clean Ru(0001) surface, surface Ru atom (bonded to 9 Ru, and to Zr of the adsorbate; 0.1 Å below the adsorbate-free surface's top heavy atom) beside intact adsorbed ZrCl4, coverage 0.99 per nm² / RPBE ΔSCF on r2SCAN+rVV10 geometries (remark: its lab check passed, but had no case like this) / binding energy of the Ru 3d5/2 photoemission line (zero at the Fermi level, calibrated using one measured line) 279.53 eV / Ru 3d5/2 binding energy shift relative to the substrate peak -0.46 eV